Simulation summary

AlGaAu2Ca [P4/nmm], neutral vacancy on the Al sublattice, supercell of 30 atoms by r²SCAN+D3(BJ) → density of states within about 0.4 eV of the Fermi energy 0.410 states/eV per atom
LuYO3 [R-3], (0001) slab, film thickness 9.9 Å by r2SCAN meta-GGA → ionization energy 3.6 eV
NiRhY3 [P21/m], (010) slab, film thickness 7.9 Å by HSE06 hybrid DFT (remark: doubtful: it includes the strain energy of another functional's geometry) → surface energy 1.1 J/m2
ScLa4 [I4/mmm], (101) slab, film thickness 3.6 Å by r2SCAN meta-GGA → density of states within about 0.2 eV of the Fermi energy 3.026 states/eV per atom
Sc3S2 [R-3m], (11-20) slab, film thickness 3.6 Å by HISS → work function φ 3.1 eV
GaTi4S8 [F-43m], (001) slab, film thickness 14.8 Å by r2SCAN meta-GGA → density of states within about 0.2 eV of the Fermi energy 0.649 states/eV per atom
NiPt5Ge4 [Amm2] by DFT (PBEsol) → density of states within about 0.2 eV of the Fermi energy 0.416 states/eV per atom, Hill-averaged shear modulus G_H 56.23 GPa, VRH-averaged elastic modulus E 153.3 GPa, Poisson's ratio (Voigt–Reuss–Hill average) 0.363, longitudinal wave speed c_L in a polycrystal 4.290 km/s, shear sound speed (polycrystalline) 1.990 km/s
MgB2GeO6 [R-3], neutral vacancy on the O sublattice, supercell size: 40 atoms, reference: pure elements by HSE06 hybrid DFT → ΔE_f 5.8 eV